Relaxed structures from a DFT study of Er on Al's site in Ga3AlP4 (P-43m)

They can include metastable forms and reference structures, such as a clean host or a free molecule. Learned potentials proposed many of the starting structures, and made any amorphous part.

A periodic cell (Al5ErGa18P24, charge -3, net moment 1 μB), relaxed in HSE06 with forces of up to 0.16 eV/Å left:
48
Lattice="-5.4595 -5.4595 5.4595 -5.4595 5.4595 5.4595 -5.4595 0 -10.9189" pbc="T T T"
Er -5.468 0.003 -10.894
P -6.804 1.337 -6.862
Ga -8.144 -2.696 -5.46
Al -10.907 0.002 -5.466
Al -5.441 0.007 -5.495
Ga -8.155 2.695 -5.482
P -6.781 -1.315 -4.108
P -9.552 1.367 -4.111
P -9.377 -3.963 -3.936
Ga -13.57 -0.006 -2.789
Ga -8.185 0.002 -2.751
Ga -2.795 -0.009 -2.824
Ga -10.895 -2.69 -2.703
Ga -5.455 -2.704 -2.737
Ga -10.914 2.679 -2.696
P -4.086 -1.36 -1.377
P -6.824 1.381 -1.392
P -9.55 4.096 -1.372
P -6.784 -4.069 -1.331
P -9.547 -1.307 -1.339
P -12.279 1.322 -1.33
Al -5.47 0.006 -0.059
Ga -8.18 -2.692 -0.011
Al -10.906 0.001 0.044
Ga -8.189 2.738 -0.013
P -9.583 -4.066 1.304
P -6.815 -1.318 1.328
P -4.094 1.328 1.315
P -6.824 4.088 1.347
P -12.285 -1.361 1.361
P -9.547 1.378 1.372
P -1.525 -1.516 1.517
Ga -10.912 -2.707 2.715
Ga -5.461 -2.71 2.685
Ga -8.182 0.007 2.727
Ga -5.452 2.682 2.681
Ga -13.577 -0.01 2.792
Ga -2.792 -0.001 2.764
P -6.977 -3.986 3.913
P -4.127 -1.384 4.121
P -9.581 -1.328 4.09
P -6.809 1.362 4.093
Ga -8.214 -2.715 5.431
Al -10.932 0.002 5.469
Ga -8.228 2.67 5.45
P -6.776 -1.39 6.769
P -9.569 1.323 6.839
P -9.411 -1.475 9.392

A periodic cell (Al5ErGa18P24, charge +1, net moment 1 μB), relaxed in HSE06 with forces of up to 0.16 eV/Å left:
48
Lattice="-5.4595 -5.4595 5.4595 -5.4595 5.4595 5.4595 -5.4595 0 -10.9189" pbc="T T T"
P -6.836 1.324 -6.841
Ga -8.108 -2.679 -5.503
Al -5.452 -0.004 -5.494
Ga -8.185 2.699 -5.475
Er -10.884 -5.198 -5.393
P -6.788 -1.337 -4.078
P -9.562 1.359 -4.109
P -4.137 1.373 -4.146
P -9.254 -3.844 -3.796
Ga -2.801 -0.039 -2.814
Ga -10.961 -2.671 -2.656
Ga -8.199 0.009 -2.749
Ga -10.92 2.689 -2.717
Ga -5.464 2.72 -2.741
P -4.091 -1.378 -1.37
P -12.277 1.319 -1.357
P -6.829 1.362 -1.384
P -9.556 4.063 -1.359
P -6.787 -4.069 -1.313
P -9.542 -1.323 -1.336
Ga -8.192 -2.718 0.006
Al -10.922 0.001 0.041
Al -5.463 0 -0.046
Ga -8.187 2.702 -0.002
P -6.834 -1.324 1.334
P -4.106 1.328 1.338
P -12.289 -1.386 1.357
P -9.55 1.359 1.372
P -6.834 4.068 1.358
Ga -5.453 -2.694 2.661
Ga -8.184 0.001 2.742
Ga -2.769 -0.039 2.731
Ga -10.907 2.719 2.733
Ga -5.464 2.693 2.704
Ga -13.561 -0.064 2.823
P -7.032 -3.942 3.877
P -4.052 4.018 4.033
P -4.124 -1.382 4.111
P -9.594 -1.337 4.077
P -6.822 1.361 4.096
Ga -8.261 -2.699 5.452
Al -10.933 -0.015 5.485
Al -5.467 0.001 5.456
Ga -8.212 2.69 5.458
P -6.815 -1.384 6.791
P -9.564 1.329 6.831
P -6.894 3.996 6.887
Ga -8.173 -0.039 8.171

A periodic cell (Al5ErGa18P24), relaxed in DD-RSH-CAM:
48
Lattice="-5.4595 -5.4595 5.4595 -5.4595 5.4595 5.4595 -5.4595 0 -10.9189" pbc="T T T"
P -6.795 1.329 -6.846
Ga -8.135 -2.673 -5.454
Al -5.435 0.004 -5.486
Ga -8.146 2.676 -5.465
P -6.778 -1.319 -4.097
P -9.557 1.357 -4.098
P -12.417 3.932 -3.96
P -9.398 -3.933 -3.937
Ga -13.61 -0.011 -2.754
Ga -2.777 0.004 -2.784
Ga -10.914 -2.671 -2.68
Ga -5.459 -2.724 -2.727
Ga -8.189 0.002 -2.735
Ga -10.918 2.672 -2.679
P -4.089 -1.368 -1.371
P -6.821 1.372 -1.381
P -9.547 4.085 -1.365
P -6.8 -4.078 -1.325
P -9.56 -1.31 -1.323
P -12.284 1.327 -1.315
Al -5.458 0.007 -0.052
Ga -8.189 -2.707 -0.002
Ga -8.19 2.718 -0.003
Al -10.922 0.006 0.051
P -9.578 -4.077 1.322
P -6.82 -1.31 1.32
P -4.094 1.329 1.315
P -12.291 -1.369 1.369
P -9.558 1.372 1.378
P -6.834 4.084 1.361
Ga -10.921 -2.724 2.723
Ga -5.465 -2.67 2.675
Ga -8.19 0.002 2.731
Ga -5.461 2.676 2.678
Ga -13.602 0.004 2.781
Ga -2.773 -0.013 2.754
P -6.977 -3.935 3.933
P -3.973 3.943 3.966
P -4.12 -1.361 4.121
P -9.601 -1.319 4.094
P -6.822 1.357 4.095
Ga -8.242 -2.675 5.448
Er -5.466 -5.426 5.468
Al -10.945 0.002 5.484
Al -5.462 0.008 5.46
Ga -8.237 2.673 5.46
P -6.802 -1.361 6.798
P -9.587 1.328 6.843

A periodic cell (Al5ErGa18P24, charge -1, net moment 1 μB), relaxed in DD-RSH-CAM:
48
Lattice="-5.4595 -5.4595 5.4595 -5.4595 5.4595 5.4595 -5.4595 0 -10.9189" pbc="T T T"
P -6.796 1.328 -6.851
Ga -8.134 -2.67 -5.456
Al -5.442 0.007 -5.492
Ga -8.145 2.681 -5.468
P -6.777 -1.319 -4.095
P -9.557 1.357 -4.102
P -9.393 -3.94 -3.941
Ga -2.772 0.005 -2.781
Ga -10.911 -2.67 -2.684
Ga -13.61 -0.019 -2.748
Ga -8.192 0.009 -2.738
Ga -10.915 2.678 -2.681
Ga -5.461 2.723 -2.734
P -4.091 -1.371 -1.373
P -6.822 1.369 -1.376
P -9.544 4.083 -1.362
P -6.795 -4.079 -1.316
P -9.556 -1.314 -1.323
P -12.281 1.327 -1.317
Ga -8.191 -2.72 -0.001
Al -10.926 0.002 0.046
Al -5.453 0.006 -0.046
Ga -8.191 2.706 -0.001
P -9.586 -4.079 1.32
P -6.825 -1.31 1.317
P -4.093 1.333 1.313
P -12.288 -1.375 1.37
P -9.561 1.369 1.376
P -6.836 4.081 1.36
Ga -5.463 -2.663 2.672
Ga -8.186 0.008 2.734
Ga -2.775 -0.021 2.748
Ga -10.921 2.724 2.732
Ga -5.459 2.688 2.681
Ga -13.601 0.007 2.778
P -6.976 -3.935 3.929
P -3.979 3.957 3.977
P -4.122 -1.354 4.122
P -9.604 -1.316 4.089
P -6.819 1.358 4.094
Ga -8.241 -2.665 5.443
Er -5.478 -5.42 5.473
Al -10.938 0.002 5.493
Al -5.464 0.003 5.459
Ga -8.236 2.679 5.459
P -6.803 -1.355 6.799
P -9.582 1.326 6.845
P -6.958 3.936 6.959

A periodic cell (Al5ErGa18P24, charge +2, net moment 2 μB), relaxed in DD-RSH-CAM:
48
Lattice="-5.4595 -5.4595 5.4595 -5.4595 5.4595 5.4595 -5.4595 0 -10.9189" pbc="T T T"
P -9.575 -1.37 -6.799
P -6.812 1.325 -6.823
Ga -8.1 -2.673 -5.502
Al -5.436 -0.014 -5.479
Ga -8.176 2.693 -5.455
P -6.779 -1.332 -4.08
P -9.557 1.347 -4.101
P -9.289 -3.852 -3.831
Ga -2.791 -0.08 -2.8
Ga -13.627 -0.011 -2.741
Ga -8.189 0.001 -2.742
Ga -10.906 2.684 -2.708
Ga -5.465 2.713 -2.729
Ga -10.959 -2.666 -2.65
P -4.103 -1.387 -1.359
P -6.825 1.353 -1.372
P -9.557 4.063 -1.352
P -6.805 -4.079 -1.337
P -9.542 -1.319 -1.326
P -12.269 1.32 -1.345
Ga -8.19 -2.727 -0.004
Al -10.919 -0.002 0.047
Al -5.459 -0.001 -0.042
Ga -8.189 2.695 -0.002
P -9.576 -4.082 1.333
P -6.839 -1.326 1.329
P -4.106 1.325 1.343
P -6.825 4.062 1.349
P -12.278 -1.391 1.359
P -9.555 1.357 1.371
Ga -5.41 -2.672 2.647
Ga -8.189 0.002 2.738
Ga -2.755 -0.009 2.74
Ga -10.914 2.714 2.725
Ga -5.472 2.692 2.709
Ga -13.588 -0.081 2.795
P -7.084 -3.855 3.825
P -4.026 4 4.021
P -9.604 -1.328 4.076
P -6.82 1.347 4.096
Ga -8.209 2.686 5.448
Er -5.472 -5.23 5.473
Ga -8.279 -2.667 5.486
Al -10.95 -0.014 5.475
Al -5.462 0.017 5.46
P -6.805 -1.375 6.797
P -9.569 1.32 6.816
P -6.906 3.983 6.905

A periodic cell (Al5ErGa18P24, charge -2, net moment 2 μB), relaxed in DD-RSH-CAM:
48
Lattice="-5.4595 -5.4595 5.4595 -5.4595 5.4595 5.4595 -5.4595 0 -10.9189" pbc="T T T"
Er -5.483 0.023 -10.889
P -6.801 1.331 -6.851
Ga -8.145 -2.685 -5.457
Al -5.443 0.007 -5.489
Ga -8.153 2.688 -5.473
P -6.782 -1.317 -4.102
P -9.561 1.363 -4.105
P -9.39 -3.953 -3.936
Ga -13.597 -0.011 -2.76
Ga -2.785 0 -2.797
Ga -10.908 -2.681 -2.692
Ga -5.463 -2.719 -2.73
Ga -8.192 0.007 -2.742
Ga -10.917 2.676 -2.683
P -4.092 -1.364 -1.371
P -6.824 1.374 -1.38
P -9.55 4.09 -1.363
P -6.789 -4.075 -1.316
P -9.557 -1.311 -1.327
P -12.279 1.321 -1.315
Al -5.464 0.006 -0.05
Ga -8.188 -2.704 -0.002
Ga -8.192 2.722 -0.003
Al -10.917 0.001 0.052
P -9.588 -4.073 1.313
P -6.82 -1.311 1.324
P -4.097 1.33 1.315
P -12.288 -1.369 1.369
P -9.557 1.374 1.378
P -6.832 4.086 1.358
Ga -10.917 -2.721 2.725
Ga -5.462 -2.683 2.684
Ga -8.185 0.007 2.735
Ga -5.456 2.688 2.686
Ga -13.59 0 2.79
Ga -2.786 -0.008 2.759
P -6.975 -3.959 3.927
P -4.129 -1.362 4.129
P -9.596 -1.318 4.095
P -6.816 1.363 4.099
Ga -8.228 -2.687 5.441
Al -10.938 0.001 5.487
Al -5.462 0.005 5.46
Ga -8.236 2.675 5.459
P -6.793 -1.366 6.789
P -9.581 1.322 6.846
P -6.974 3.938 6.973
P -9.434 -1.483 9.426

A periodic cell (Al5ErGa18P24, charge -4), relaxed in DD-RSH-CAM:
48
Lattice="-5.4595 -5.4595 5.4595 -5.4595 5.4595 5.4595 -5.4595 0 -10.9189" pbc="T T T"
P -6.823 1.322 -6.867
Ga -8.16 -2.715 -5.47
Al -5.469 -0.002 -5.505
Ga -8.17 2.697 -5.489
P -4.154 1.376 -4.169
P -6.797 -1.331 -4.113
P -9.57 1.358 -4.123
P -9.387 -4.003 -3.951
Ga -13.581 -0.029 -2.777
Ga -8.203 -0.002 -2.759
Ga -2.811 -0.019 -2.827
Ga -10.903 -2.717 -2.715
Ga -5.473 -2.728 -2.741
Ga -10.917 2.666 -2.693
P -4.105 -1.373 -1.376
P -6.836 1.364 -1.389
P -9.562 4.085 -1.366
P -6.783 -4.083 -1.313
P -9.562 -1.327 -1.343
P -12.276 1.301 -1.323
Al -5.479 -0.004 -0.055
Ga -8.195 -2.715 -0.012
Al -10.914 -0.019 0.046
Ga -8.199 2.713 -0.011
Er -0.086 0.007 0.053
P -6.83 -1.324 1.32
P -4.111 1.324 1.311
P -6.839 4.077 1.348
P -12.29 -1.382 1.364
P -9.56 1.362 1.372
P -1.552 -1.538 1.535
Ga -10.918 -2.732 2.72
Ga -5.463 -2.707 2.677
Ga -8.183 0 2.733
Ga -5.454 2.701 2.696
Ga -13.579 -0.019 2.797
Ga -2.819 -0.017 2.763
P -6.989 -3.991 3.895
P -4.152 -1.381 4.135
P -9.598 -1.329 4.09
P -6.812 1.358 4.095
Ga -8.223 -2.716 5.424
Ga -8.244 2.661 5.448
Al -10.938 -0.014 5.482
Al -5.473 -0.011 5.456
P -6.789 -1.396 6.772
P -9.579 1.3 6.841
P -9.452 -1.436 9.436

A periodic cell (Al5ErGa18P24, charge -3, net moment 1 μB), relaxed in DD-RSH-CAM:
48
Lattice="-5.4595 -5.4595 5.4595 -5.4595 5.4595 5.4595 -5.4595 0 -10.9189" pbc="T T T"
Er -5.473 0.005 -10.889
P -6.801 1.332 -6.859
Ga -8.147 -2.701 -5.465
Al -5.44 0.006 -5.495
Ga -8.157 2.695 -5.485
P -6.781 -1.316 -4.116
P -9.558 1.369 -4.117
P -9.38 -3.968 -3.94
Ga -13.571 -0.005 -2.786
Ga -8.187 0.002 -2.754
Ga -2.796 -0.007 -2.824
Ga -10.899 -2.695 -2.707
Ga -5.457 -2.703 -2.738
Ga -10.916 2.677 -2.697
P -4.086 -1.359 -1.376
P -6.822 1.378 -1.392
P -9.552 4.096 -1.372
P -6.778 -4.071 -1.324
P -9.553 -1.308 -1.339
P -12.272 1.315 -1.324
Al -5.47 0.004 -0.064
Ga -8.179 -2.688 -0.011
Al -10.902 -0.001 0.049
Ga -8.187 2.738 -0.013
P -9.587 -4.067 1.298
P -6.808 -1.315 1.325
P -4.097 1.324 1.309
P -6.823 4.09 1.349
P -12.284 -1.362 1.358
P -9.546 1.377 1.372
P -1.522 -1.513 1.514
Ga -10.91 -2.705 2.716
Ga -5.457 -2.709 2.688
Ga -8.179 0.004 2.728
Ga -5.449 2.685 2.682
Ga -13.573 -0.01 2.794
Ga -2.793 0.001 2.762
P -6.971 -3.989 3.917
P -4.13 -1.377 4.126
P -9.582 -1.323 4.095
P -6.807 1.366 4.096
Ga -8.212 -2.715 5.432
Al -10.934 -0.001 5.471
Al -5.451 0.006 5.451
Ga -8.229 2.67 5.453
P -6.773 -1.384 6.766
P -9.573 1.316 6.838
P -9.419 -1.465 9.401

A periodic cell (Al5ErGa18P24, charge +1, net moment 1 μB), relaxed in DD-RSH-CAM with forces of up to 0.10 eV/Å left:
48
Lattice="-5.4595 -5.4595 5.4595 -5.4595 5.4595 5.4595 -5.4595 0 -10.9189" pbc="T T T"
P -6.84 1.323 -6.84
Ga -8.104 -2.676 -5.509
Al -5.453 0.001 -5.498
Ga -8.19 2.698 -5.472
Er -10.875 -5.183 -5.383
P -4.134 1.367 -4.151
P -6.781 -1.333 -4.085
P -9.564 1.347 -4.111
P -9.241 -3.83 -3.781
Ga -2.799 -0.042 -2.814
Ga -10.968 -2.666 -2.651
Ga -8.196 0.006 -2.749
Ga -10.918 2.688 -2.722
Ga -5.459 2.717 -2.743
P -4.095 -1.377 -1.367
P -12.271 1.316 -1.357
P -6.825 1.361 -1.384
P -9.563 4.063 -1.355
P -6.787 -4.075 -1.309
P -9.549 -1.317 -1.331
Ga -8.192 -2.716 0.005
Al -10.924 0.003 0.044
Al -5.461 0.003 -0.05
Ga -8.189 2.699 -0.002
P -6.827 -1.319 1.327
P -4.113 1.33 1.337
P -12.285 -1.387 1.353
P -9.556 1.357 1.373
P -6.831 4.068 1.352
Ga -5.455 -2.695 2.658
Ga -8.187 -0.003 2.74
Ga -2.773 -0.039 2.728
Ga -10.911 2.719 2.735
Ga -5.469 2.693 2.708
Ga -13.56 -0.073 2.826
P -7.026 -3.948 3.88
P -4.055 4.021 4.036
P -4.128 -1.382 4.11
P -9.602 -1.332 4.083
P -6.822 1.349 4.097
Ga -8.264 -2.701 5.448
Al -10.933 -0.012 5.49
Al -5.468 -0.005 5.456
Ga -8.208 2.69 5.453
P -6.818 -1.385 6.787
P -9.561 1.329 6.827
P -6.891 4.001 6.883
Ga -8.173 -0.038 8.171
